Simulation summary

Calculations on trichloro(cyclopentadienyl)hafnium adsorbed on a full inhibitor layer of aniline (bound by aniline + OH* → C6H6N* + H2O; 4.2 per nm²) on amorphous HfO$_{2}$ surface bearing 6.7 OH groups per nm² (in-plane cell area 1.19 nm²) with r2SCAN+rVV10 (remark: one patch of a glass that a learned potential made) yield a shortest Cl–H distance between the molecule and an inhibitor (Cl in the molecule, H in the inhibitor) of 2.86 Å, a vertical distance of the precursor's Hf above the undisturbed layer's highest heavy atom of 1.3 Å and a net charge of the adsorbed molecule by Bader charge analysis of 0.00 e.
With optB88-vdW//r2SCAN+rVV10, we obtain for the reaction MoH(C5H5)2* + H2 → MoH2(C5H5)* + CpH on TiN(111), with a full layer of O in the places of the next N, and H on one O in three, carrying the product of O-H* + MoCp2H2 → O-MoH(C5H5)2* + H2 (in-plane cell area 0.93 nm²) (remark: not checked against measurements; the precursor's own reaction is doubtful; the reference surface relaxed to a lower form) a reaction energy between isolated reactants and isolated products of 0.05 eV.
With r2SCAN+rVV10, we obtain for the reaction [C6H5N]H* + Al(iBu)3 → [C6H5N]Al(iBu)2* + isobutane (Al(iBu)3 = triisobutylaluminium) at a full inhibitor layer of aniline (bound by aniline → C6H6N* + ½ H2; 2.7 per nm²) on clean W(110) surface (in-plane cell area 1.48 nm²) (remark: not checked against measurements) a transition-state level, with the zero of energy at the separated reactants of -0.32 eV, an activation energy from the adsorbed state of 1.14 eV, a reaction energy with the products still adsorbed, referenced to the separated reactants of -1.94 eV and a reaction energy between isolated reactants and isolated products of -1.39 eV.
With transition-state theory on optB88-vdW//r2SCAN+rVV10, we obtain for the reaction [C6H6O3P]* + Ru(tmm)(CO)3 → [C6H6O3P]Ru(tmm)(CO)2* + CO (Ru(tmm)(CO)3 = tricarbonyl(trimethylenemethane)ruthenium) at a full inhibitor layer of phenylphosphonic acid (bound by PhPO3H2 + OH* → PC6H6O3* + H2O; 3.4 per nm²) on amorphous SiO$_{2}$ surface bearing 4.1 OH groups per nm² (lateral cell area 1.45 nm², under 10 Pa of gas) (remark: not checked against measurements; one patch of a glass that a learned potential made; the slab has a lower form; with estimated vibrations) a log10[k$_{des}$(product) (s⁻¹)] at 250 °C of 12.9.
With rev-vdW-DF2//r2SCAN+rVV10, we obtain for the reaction Ir(acac)3 → C15H20IrO6* + H* (by C-H scission; Ir(acac)3 = tris(acetylacetonato)iridium) on clean Ru(0001) surface (in-plane cell area 1.57 nm²) (remark: r2SCAN+rVV10 missed its lab check on barriers; crowded by its periodic images; the adsorbed molecule has a nearly broken bond) an activation energy from the adsorbed state of 1.04 eV.
With r2SCAN+rVV10, we obtain for tetrakis(dimethylamido)hafnium adsorbed on a full inhibitor layer of octylphosphonic acid (bound by OctPO3H2 → PC8H18O3* + ½ H2; 5.4 per nm²), less one molecule per cell, on clean Cu(111) surface (in-plane cell area 1.48 nm²) (remark: not checked against measurements; the reference layer relaxed to a lower form) an adsorption energy for molecular (undissociated) adsorption, negative if favorable of -0.53 eV.